Simulation summary

According to r²SCAN+U, ZnCoO2 (P-4m2) has a magnetic moment per atom of 0.00 μB per atom.

According to r²SCAN+U, Mg3Fe9O16 (I-42d) has a maximum local magnetic moment of 4.03 μB, a μ0M of 1.38 T and an energy of the lowest non-ferromagnetic order relative to the ferromagnetic state of -34 meV per magnetic atom.

At the r²SCAN+rVV10 level, Ti2Ni3Bi3 (P-1) shows a formation energy per atom of -0.26 eV per atom.

At the r²SCAN+rVV10 level, CmPS3 (P21/c) (remark: the magnetic order is undecided) shows a maximum local magnetic moment of 6.75 μB, a μ0M of 0.78 T and an energy of the lowest non-ferromagnetic order relative to the ferromagnetic state of 0.0 meV per magnetic atom.

According to a learned potential, on a structure that the potential relaxed and DFT didn't, Sc2Se3 (Immm) has a V_MLIP (MLIP-relaxed geometry, not DFT-relaxed) of 23.80 A^3/atom, an energy of formation ΔEf from a machine-learned interatomic potential at the geometry optimized with that potential rather than DFT of -1.919 eV per atom and a machine-learned force field energy above the hull of competing phases (MLFF-optimised geometry, not optimised by DFT) of 33 meV per atom.

At the r²SCAN+U level, SrTiO2 (I4/mmm) shows an average volume per atom of 14.9 A^3/atom.

At the r²SCAN level, YB3O6 (Ibam) shows an average volume per atom of 9.8 A^3/atom.

At the r²SCAN level, CoSnSi2 (P-3m1) shows a formation energy per atom of -0.22 eV per atom.

At the r²SCAN+U level, Ti2OsO6 (P21/c) shows an energy of the lowest non-ferromagnetic order relative to the ferromagnetic state of -135 meV per magnetic atom.

According to r²SCAN+rVV10, AgHf2Se4 (P2/c) has a calculated band-gap energy of 0.00 eV.

According to r²SCAN, Cs3CdVSe5 (C2/m) has a volumetric mass density of 3.98 g/cm³ and a cohesive energy (E_coh) of 3.16 eV per atom.

According to HSE, ZnBeS2 (R3m) has a calculated minimum vertical gap between the valence and conduction bands of 4.49 eV.

At the r²SCAN+rVV10 level, CuTaF8 (C2221) shows a volumetric mass density of 4.95 g/cm³, an E_compound − E_competing phases of 23 meV per atom and a cohesive energy (E_coh) of 4.71 eV per atom.

According to r²SCAN+rVV10, PtGa2S4 (C2/m) (non-spin-polarized) has a formation energy per atom of -0.69 eV per atom.

According to r²SCAN+rVV10, GeRu2O7 (Fmmm) has a formation energy per atom of -1.19 eV per atom.

At the HSE level, CuMg4V2O10 (C2/m) shows a formation energy per atom of -2.36 eV per atom.

At the r²SCAN+U level, Ni2WO6 (Pbcn) (remark: the magnetic order is undecided) shows a magnetic moment per atom of 0.44 μB per atom.

According to r²SCAN+rVV10, Cu3SF (P21) has a volumetric mass density of 5.94 g/cm³, an E_compound − E_competing phases of 117 meV per atom and a cohesive energy (E_coh) of 3.84 eV per atom.

At the derived from G0W0 from HSE06 level, GaTe3Cl4 (P1) (start: HSE06) shows a G₀W₀ quasiparticle gap opening relative to HSE06 of 0.99 eV.

At the r²SCAN+DMFT at 600 K with a fixed double counting level, YFe4Si2 (Pnnm) (double counting: fixed, bands: r2scan, kelvin: 600) shows a magnetic-ion contribution to the states at the poorer edge of the DMFT gap (0 if there is no gap or a wide band sets it) of 0.00 %.

According to r²SCAN+rVV10, Sc2Te2S (C2/m) has a magnetic moment per atom of 0.00 μB per atom.

At the r²SCAN level, Ba2Ag2WTe5 (P1) shows a magnetic moment per atom of 0.00 μB per atom.

At the GGA-PBEsol level, VCo3Pd2 (C2/m) shows a shear modulus of 91 GPa and a modulus of elasticity in tension of 239 GPa.

At the r²SCAN+rVV10 level, Co3Sn3As4 (P21/c) shows a volumetric mass density of 7.86 g/cm³, an E_compound − E_competing phases of 36 meV per atom, a cohesive energy (E_coh) of 3.91 eV per atom and a density of states at the Fermi level of 0.29 per eV per atom.